DFT results

Q: What does r²SCAN+D3(BJ) give for 1T-TaS₂?
A: The average DOS within approximately ±0.4 eV of the Fermi level is 0.455 states/eV per atom.

Task: estimate the DFT (r2SCAN) result for neutral antisite germanium on the cobalt sublattice (Ge_Co) in cubic Co₂GaGe in Fm3̄m (32-atom supercell).
Answer: average DOS within approximately ±0.4 eV of the Fermi level 0.313 states/eV per atom, spin polarisation in the vicinity of the Fermi level 2.79 %, M_tot per cell 11.68 μB and largest local magnetic moment (spin contribution) 0.909 μB